First-principles data

vacuum-separated Hf₀.₅Zr₀.₅O₂ (010) slab containing 6 cation layers and constructed from the monoclinic structure (space group P21/c), cations ordered in alternating Hf and Zr planes, 4 H₂O per surface, in-plane cell area 27 Å² by PBEsol on r2SCAN+rVV10 geometries (remark: not checked against measurements) → energy relative to the bulk monoclinic (P21/c) phase and free H2O at 0 K -308.7 meV per cation
slab model of the orthorhombic Pca21 ZrO₂ (010) surface (free-standing, 2 cation layers), c as the polar axis, uptake of 2 H₂O per surface in a 27 Å² cell by LDA on r2SCAN+rVV10 geometries (remark: not checked against measurements) → energy relative to the bulk monoclinic (P21/c) phase and free H2O at 0 K -307.4 meV per cation, energy of the crystal that it was cut from relative to the bulk monoclinic (P21/c) phase 40.1 meV per cation
vacuum-separated HfO₂ (110) slab containing 8 cation layers and constructed from the monoclinic structure (space group P21/c), H₂O adsorbed on both faces, 4 per 38 Å² on each by r2SCAN on r2SCAN+rVV10 geometries (remark: not checked against measurements) → energy relative to the bulk monoclinic (P21/c) phase and free H2O at 0 K -190.5 meV per cation